Calculated properties

HSEsol predicts that LiYbTe2 (No. 166) (remark: 4f levels left out) has a theoretical direct gap Eg,dir of 2.982 eV.